Simulation summary

Formula	Symmetry	Functional	Result
CoNiTe3	No. 12	r2SCAN+rVV10	average volume per atom 21 Å³ per atom
hexagonal Bi2Ge2Te5	-	vdW-DF3-opt2	average volume per atom 31 Å³ per atom
ZnCo	No. 187	r2SCAN	E_compound − E_competing phases 98 meV atom⁻¹; density of states at the Fermi level 0.59 per eV per atom
GaCuMn6N2	No. 38	r2SCAN	computed E_gap 0.0 eV